compound & case & method & remark & monolayer thickness (from the uncoated surface's top atom to the molecules', not counting H) [Å] \\
\hline
adsorbate-free Au(111) surface & ordered monolayer of the thiol C8H18S (R-SH → RS* + ½ H2, R = octyl), packing density 3.92 molecules/nm², 2 per supercell & rev-vdW-DF2 & this kind of calculation missed its lab check; without the metal adatoms that real thiolates bind; without the herringbone reconstruction & 9.4 \\
adsorbate-free Cu(100) surface & ordered monolayer of the phosphonic acid C12H11O3P (R-PO(OH)2 → RPO3H* + ½ H2, R = biphenyl-4-yl), packing density 5.26 molecules/nm², 2 per supercell & rev-vdW-DF2 & this kind of calculation missed its lab check; a proton has passed between the heads, so the equation gives their average form & 11.5 \\
bare α-Al2O3(0001) & ordered monolayer of the carboxylic acid C11H5F17O2 (R-COOH → RCOO* + H*, R = 1H,1H,2H,2H-perfluorodecyl, H* on a surface anion), 3.41 molecules per nm², 2 per cell & rev-vdW-DF2 & this kind of calculation missed its lab check; includes a rearrangement of the surface & 14.7 \\
adsorbate-free Rh(111) surface & ordered monolayer of the thiol C18H38S (R-SH → RS* + ½ H2, R = octadecyl), packing density 4.6 molecules/nm², 2 per supercell & rev-vdW-DF2 & this kind of calculation missed its lab check & 20.6 \\
adsorbate-free Pt(111) surface & ordered monolayer of the thiol C8H18S (R-SH → RS* + ½ H2, R = octyl), packing density 3.75 molecules/nm², 1 per supercell & rev-vdW-DF2 & this kind of calculation missed its lab check & 8.7 \\
bare (101) surface of anatase TiO$_{2}$ & ordered monolayer of the alcohol C4H10O (R-OH → RO* + H*, R = butyl, H* on a surface anion), packing density 5.17 molecules/nm², 2 per supercell & rev-vdW-DF2 & this kind of calculation missed its lab check; protons moved, so the layer isn't quite the equation's product & 5.7 \\
adsorbate-free W(110) surface & ordered monolayer of the alcohol C8H18O (R-OH → RO* + ½ H2, R = octyl), packing density 3.54 molecules/nm², 1 per supercell & rev-vdW-DF2 & this kind of calculation missed its lab check & 8.3 \\
bare Cu$_{2}$O(111) surface & ordered monolayer of the alcohol C12H26O (R-OH → RO* + H*, R = dodecyl, H* on a surface anion), packing density 3.23 molecules/nm², 1 per supercell & rev-vdW-DF2 & this kind of calculation missed its lab check; a non-stoichiometric surface may be more stable; protons moved, so the layer isn't quite the equation's product; includes a rearrangement of the surface & 10.4 \\